| formula | symmetry | functional | remark | result |
|---|---|---|---|---|
| orthorhombic Nb3TaSb4 | Pmm2 | MACE-MPA-0+D3(BJ) (machine-learned potential) | - | volume 20.8 Å³ per atom |
| cubic Na3SbSe4 | - | PET-OMAD-S (machine-learned potential) | without LO-TO splitting | highest zone-center phonon 244 cm⁻¹ |